DFT results

CdS3Se3Zn5 (Cm) was studied in GGA-PBEsol, where its shortest Zn–neighbor distance in the first coordination shell equals 2.312 Å and its longest Zn–X distance (X = first-shell neighbor) equals 2.456 Å.

Within r²SCAN, Cd2MgTe4Zn (Cm) is found to have a shortest Zn–neighbor distance in the first coordination shell of 2.655 Å and a longest Zn–X distance (X = first-shell neighbor) of 2.705 Å.

ZnSnO3 (P2/c) was studied in GGA-PBE, where its shortest Zn–neighbor distance in the first coordination shell equals 1.991 Å and its longest Zn–X distance (X = first-shell neighbor) equals 2.482 Å.

Within GGA-PBE, GeN4SiZn2 (Pc) is found to have a shortest Zn–neighbor distance in the first coordination shell of 2.034 Å and a longest Zn–X distance (X = first-shell neighbor) of 2.110 Å.